Computed values

According to r²SCAN, one fluorine atom introduced into the amorphous Ru70Ta30 structure (averaged over cells, highest saddle of the easiest percolating path) (remark: a learned potential made the glass) has a distance from F to the nearest host atom of 2.07 Å and a coordination number of F of 4.3.